Q: What does AFQMC on cohesion (against r2SCAN+rVV10) give for ordered Ga0.5Al0.5Sb in R3m?
A: The cohesive energy correction ΔE_coh from AFQMC is 0.00 eV atom⁻¹.

Task: estimate the AFQMC on cohesion (against r2SCAN+rVV10) result for Sn3S4 in C2/m.
Answer: cohesive energy correction ΔE_coh from AFQMC -0.03 eV atom⁻¹

Task: estimate the AFQMC on cohesion (against r2SCAN) result for BaBeSiO4 in Cm.
Answer: cohesive energy correction ΔE_coh from AFQMC -0.05 eV atom⁻¹

Q: What does AFQMC on cohesion (against r2SCAN) give for KLiBeO2 in C2/c?
A: The cohesive energy correction ΔE_coh from AFQMC is -0.02 eV atom⁻¹.